Calculated properties

Formula	Space group	System	Method	Nearest-neighbor Re-S distance (charge state 0) [Å]	Magnitude of the Re displacement from its lattice site for defect charge 0 [Å]	Nearest-neighbor Re-S distance (charge state -1) [Å]	Magnitude of the Re displacement from its lattice site for defect charge -1 [Å]
1T-HfS2	P-3m1	Re on Hf's site	DD-RSH-CAM	2.45	0.01	2.45	0.04